DFT results

According to DD-PBE0 on HSE06 geometries, Au_Si–Al_Si in Si (charge +1, spin 1/2, about Cs symmetry, nucleus: Si with 3 Si at 2.34 to 2.36 Å and 1 Au at 2.42 Å, with the most spin) has a net spin on the atom (in its Voronoi cell) of 0.181 electrons.